Computed values

amorphous SiO2 with 4.1 OH per nm², band of the Hf-Cl stretch of Cl bonded to Hf (one mode per cell) at the reacting site before the step (O)2HfCl2* + H2O → (O)2HfCl(OH)* + HCl (earlier: HfCl4 binds at O-H and loses Cl as HCl, then the grafted group loses Cl as HCl to another O-H), 1.5 nm² cell / HSE06-D3(BJ) (remark: not checked against measurements; one small patch, and a learned potential made the glass; less sure, as it couples to atoms that were held) / infrared band strength per cell for out-of-plane polarisation: 44 km/mol
Si (001) (2×1 phase, H-capped elsewhere), band of the Si-H stretch of SiH3 bonded to Si (mixed with the Si-H stretch of SiH3 bonded to C; one mode per cell) at the reacting site after the step Si2H6(g) → SiH3* + SiH3* (at the two atoms of one dimer (bare Si and bare C)), cell area 2.4 nm² / PBEsol (remark: not checked against measurements; the product may have lower forms) / infrared band strength per cell for out-of-plane polarisation: 2.9 km/mol